Crystal & Space group & Case & Theory & Remark & Result \\
\hline
amorphous indium gallium zinc oxide with an atomic ratio of In:Ga:Zn = 4:1:1 & - & O atom (bonded to 4 In; 3.84 Å from the defect) at interstitial H (charge +1; as a hydroxyl; nearest metals Zn at 2.3 Å, In at 2.6 Å, Ga at 2.7 Å, In at 2.7 Å and In at 2.9 Å) & HSE06 on r²SCAN geometries & such values missed their lab check; a learned potential made the glass; includes a lasting rearrangement of the glass & C_Q (e²qQ/h) of ¹⁷O -1.31 MHz \\
amorphous Al2O3 network & - & reaction Al-O + H2 → Al-H + H-O of one molecule with one Al-O bond, at one 1.83 Å bond picked as typical, with the attacked Al bonded to 5 O, and the leaving O to 3 Al at angles of 98° and 107° to the bond & rev-vdW-DF2 on r²SCAN+rVV10 geometries & barely checked against measurements; a learned potential made the glass; probably about 0.2 eV too low, to judge by coupled cluster on molecules; the search is unsure in glasses with a metal; includes the molecule's move from another atom, where it may react more easily & barrier to reaction from the molecule's energetically most favourable state beside the bond 1.44 eV \\
gas-phase ion-pair formation e⁻ + GeMe3(OPh) → GeMe2(OPh)⁺ + CH3⁻ + e⁻ & - & - & PBE0-D3(BJ)//ωB97X-D3(BJ) & not checked against measurements & thermochemical threshold at 0 K 9.79 eV \\
gaseous [GaEt3]2 & - & - & PBE0-D3(BJ) & - & molecular dipole moment 0.00 D; highest occupied molecular orbital eigenvalue, ε_HOMO -6.78 eV; calculated HOMO-LUMO separation 6.42 eV; E_ZPE 1024.7 kJ/mol; absolute entropy at 298 K (standard state) 690 J/(mol K); harmonic wavenumber of the most intense infrared absorption 3029 cm^-1 \\
the reaction SiI3OC(CH3)(CHC(CH3)(O))* → SiI2OC(CH3)(CHC(CH3)(O))* + I* on Co/Si-terminated CoSi(100) & - & - & RPBE//rev-vdW-DF2 & - & TS energy vs. gas-phase reactant -0.20 eV \\
vacuum-separated ZrO2 (111) slab containing 8 cation planes and constructed from the non-centrosymmetric orthorhombic structure (space group Pca2_1) & - & polar axis c, with 4 H2O taken up on each face and 1 × (H⁺ taken off on the positive face and H⁺ added on the negative face) per 46 Å² cell & r²SCAN+rVV10 & not checked against measurements & mid-film polar off-centering as a proportion of bulk, measured along the bulk off-centering direction 104 %; magnitude of the in-plane cation–anion polar displacement at the film center 0.239 Å; polar shift of the cation sublattice against the anion sublattice at the slab center, toward the positive face 0.181 Å \\
a-In-Ga-O (In:Ga = 1:5) containing an O_i defect & - & at a site where it rests at charge 0 as a peroxide ion, with O bonded to Ga at 1.88 Å, In at 2.13 Å, and O bonded to Ga at 1.96 Å, Ga at 1.98 Å & HISS & a learned potential made the glass; not checked against measurements, and a related check on crystals missed; a single hole may be bound too weakly; one site in one model & acceptor level (-/0) below Ec 1.63 eV; double acceptor level (2-/-) below Ec 1.86 eV; acceptor level (-/0) above Ev 2.59 eV; double acceptor level (2-/-) above Ev 2.36 eV \\
amorphous form of InGaZnO4 & - & O atom (bonded to 2 In, 1 Ga and 1 Zn; 3.46 Å from the defect) at an O vacancy (charge 0; the missing O was bonded to 1 Ga and 3 Zn; nearest metals Zn at 1.7 Å, Zn at 1.8 Å, Ga at 1.8 Å, Zn at 2.6 Å and In at 3.4 Å) & DFT (r2SCAN) & such values missed their lab check; a learned potential made the glass & C_Q (e²qQ/h) of ¹⁷O 3.07 MHz; quadrupole asymmetry parameter η 0.38 \\
product complex of the gas-phase silylation Ru(acac)2(CO)2 + SiH4 → Ru(SiH3)(acac)(CO)2 + Hacac & - & singlet; Hacac: acetylacetone (enol), acac: acetylacetonate & PW6B95-D3(BJ)//ωB97X-D3(BJ) & not checked against measurements & enthalpy change from the free reactants at 298 K -26.4 kJ/mol \\
C & Fd-3m & Mg on C's site, charge -1, spin 1/2, about C3v symmetry, nucleus: C with 3 C at 1.48 to 1.49 Å and 1 Mg at 1.83 Å, 3.03 Å from the atom with the most spin, mean of 3 alike & r²SCAN on HSE06 geometries & in a test radical the isotropic part was over 25% off the all-electron value & ¹³C isotropic hyperfine parameter a_iso 6.80 MHz; dipolar part of the ¹³C hyperfine interaction, (A∥ − A_iso)/2 6.16 MHz \\
polar Pca2₁ phase of HfO2 with 3.12 cat.% Ca and compensating vacancies on 1.56% of O sites & - & (111) film at -3% biaxial strain, one quasi-random Hf31CaO63 cell, lowest unconstrained path found for polarization reversal in 32 formula units & DFT (r2SCAN) & not checked against measurements; the path passes a structure below both polar states & transition-state energy for polarization switching, relative to the initial polar state 23.9 meV per formula unit \\
cubic BAs & F-43m & As on B's site, in its lowest form at each charge & hybrid DFT (HSE06) & not checked against measurements & ΔV_rel (q = +1, EF = EV) 17.6 Å^3; defect relaxation volume in charge state +1 at EF = E_CBM 16.5 Å^3; linear strain dependence of the formation energy under in-plane biaxial tension on (001), defect charge +1, Fermi level pinned at the valence band edge -244 meV/%; strain derivative of the defect formation energy under uniaxial tension along [110], charge state +1, Fermi level at the VBM -120 meV/% \\
4H-SiC & P63mc & Hf on C's site, 4H polytype, hexagonal (h) C site, charge +2, Hf relaxed off the site, like an interstitial beside a vacancy, no free-carrier scattering, averaged over directions & HSE06 (partly with r²SCAN force constants) + T-matrix and Boltzmann transport & the same calculation in r2SCAN missed its lab check on dopants that give free carriers; the defect's scattering is probably a little low; from a small supercell, whose images affect the defect strongly & n_defect for a 10% reduction in κL at 300 K 6.4e+17 cm^-3; n_defect for a 50% reduction in κL at 300 K 1.3e+19 cm^-3 \\
clean (101) face of TiO2 in the anatase structure & - & surface Ti atom (bonded to 5 O, and to O of the adsorbate; 0.7 Å below the adsorbate-free surface's top heavy atom) beside intact adsorbed HCOOH, coverage 0.86 per nm² & PBEsol ΔSCF on r²SCAN+rVV10 geometries & less sure for a transition metal in a compound & Ti 2p3/2 BE shift from the substrate signal 0.13 eV \\
interstitial H at the (114)[1-10] symmetric tilt grain boundary in C11b MoSi2 & - & one solute atom per 0.81 nm² & DFT (r2SCAN) & not checked against measurements; the host has moments that may be an artifact; the fracture surfaces are metastable & Rice-Wang change in cleavage work per impurity atom (negative when embrittling), impurity left in place on cleavage -0.38 eV; change in the Griffith work of interfacial separation due to the solute (solute left at the site where cleavage finds it) -0.07 J/m^2; ΔEFS, interstitial solute from bulk MoSi2 to the cleaved surface, solute not relocated after cleavage (negative if bound) -1.27 eV \\
tetragonal germania & - & point defect Sn_Ge, neutral, 1e20 defects/cm³, 300 K, relaxation-time approximation & HSE06 (partly with r²SCAN force constants) + T-matrix and Boltzmann transport & the same calculation in r2SCAN missed its lab check & cut-off frequency below which phonon modes account for 50% of the lattice heat conduction 3.8 THz; phonon mean free path Λ corresponding to a normalized cumulative thermal conductivity of 50% 69 nm \\
bare Mo(110) & - & O atom (bonded to H and C, and to Mo of the surface) of intact adsorbed HCOOH, coverage 0.89 per nm² & RPBE ΔSCF on r²SCAN+rVV10 geometries & not checked against measurements & oxygen 1s binding energy plus the work function of the adsorbate-free surface, relative to the 1s binding energy of oxygen bonded to hydrogen and carbon in HCOOH vapor -3.05 eV \\
gas-phase dissociation TaCl(NMe2) → Ta(NMe2) + Cl & - & - & B2GP-PLYP-D3(BJ)//ωB97X-D3(BJ) & not checked against measurements; a ground state's spin is unsure; spin-contaminated & dissociation energy at 0 K 5.05 eV \\
amorphous indium gallium zinc oxide with an atomic ratio of In:Ga:Zn = 2:3:1 & - & O atom (bonded to 1 In and 2 Ga; 1.77 Å from the defect) at interstitial H (charge -1; as a hydroxyl; nearest metals Ga at 2.4 Å, In at 2.6 Å, Ga at 2.6 Å, In at 3.0 Å and Zn at 3.1 Å) & DFT (r2SCAN) & such values missed their lab check; a learned potential made the glass; metals trap two of the electrons, and in HSE06 such forms are almost never as stable as charge +1 & C_Q (e²qQ/h) of ¹⁷O -3.27 MHz; quadrupole asymmetry parameter η 0.83 \\
copper & Fm-3m & Si solute atom at the (100) surface, unreconstructed, with the step along [011], on the vicinal (9 -1 1) surface with terraces 11.4 Å wide, one Si per 7.6 Å of step, relative to Si in place of a top-layer Cu atom in the terrace's middle & DFT-PBEsol & not checked against measurements & substitutional site energy at a step-edge Cu position -0.12 eV; relative energy of the solute on a first-layer Cu lattice site at the base of the step 0.01 eV; site energy as a step-attached adatom (extra Cu atom referenced to the bulk) 0.26 eV; site energy as a terrace adatom (extra Cu atom referenced to the bulk) 0.64 eV \\
ordinary bond between two As atoms in the near-interface region of Al2O3 on (001)-oriented, As-terminated In0.5Ga0.5As & - & 1.2 Å into the In0.5Ga0.5As from interface 1, the upper As-terminated (001) face of In0.5Ga0.5As against Al2O3, total charge 0, reaction: among the atoms of As-As + H2, a step that breaks As-As and H-H and forms As-H and As-H & RPBE + transition-state theory with a kT/h prefactor & one path at one site in one model; a more direct path may be much lower; not checked against measurements & log10 of the zero-point-energy-corrected forward reaction frequency in Hz (s⁻¹) at 125 °C 0.8; log10 of the zero-point-energy-corrected forward reaction frequency in Hz (s⁻¹) at 400 °C 6.0; log10 k_−1 (k_−1 in s⁻¹, reverse step, ZPE-corrected) at 125 °C 6.5; log10 k_−1 (k_−1 in s⁻¹, reverse step, ZPE-corrected) at 400 °C 9.4 \\
an isolated pair of neutral He and Pd atoms & - & lowest electronic state found, the interaction energy over the bare nuclei's repulsion & scalar-relativistic r²SCAN & not checked against measurements & screening function φ(0.7 Å) 0.0344; screening function φ(0.8 Å) 0.0235; screening function φ(0.9 Å) 0.0159; screening function φ(1 Å) 0.0106; screening function φ(1.1 Å) 0.00685; screening function φ(1.2 Å) 0.00431 \\
gas-phase dissociative ionization e⁻ + BMe2(NMe2) → BMe2 + NMe2⁺ + 2 e⁻ & - & - & CCSD(T)//ωB97X-D3(BJ) & not checked against measurements; a ground state's spin is unsure; the ion is taken intact, though it has a lower isomer & thermochemical threshold at 0 K 14.27 eV \\
cubic yttria & - & V_O-V_O pair, charge -1, spin 1/2, about C2 symmetry & r²SCAN on HSE06 geometries & - & total spin population on the O atoms 0.29 electrons; total spin population on the Y atoms 0.70 electrons \\